Simulation summary

We ran DFT-r2SCAN on SrLaAgS3 (C2/m) and found that its static relative permittivity is 16.4.
We ran DFT-r2SCAN on AlGaCdSeS2Te (P1) (same cell size and shape as MgGaAlSeS2Te) and found that its static relative permittivity is 9.2.
When NaYRuH6 (F-43m) (-1.6% biaxial strain in the (111) plane) is calculated with DFT-PBEsol, the static relative permittivity is 11.8.
We ran DFT-r2SCAN on GaNaSTe (Cc) and found that its static relative permittivity is 9.5.